crystal & symmetry & case & method & remark & computed widest gap near the Fermi level [eV] & computed gap between filled and empty levels [eV] \\
\hline
In2Al3P4As & Cm & Hf substituting for In, 1 in 6 & revPBE & doubtful: the moment doesn't fit the electron count, so bands are partly filled on this k-mesh & 1.329 & 0.000 \\